r²SCAN gives CuPdRhTi (No. 47) (remark: metallic, and in good metals electrons carry most of the heat) an electronic thermal conductivity by Wiedemann Franz at 300 K of 51 W/(m K), a bulk over shear modulus of 2.24, a longitudinal sound speed of 5.78 km/s, a transverse sound speed of 3.06 km/s, a mean sound speed of 3.42 km/s, a Debye temperature of 426 K and a minimum lattice thermal conductivity of 1.2 W/(m K).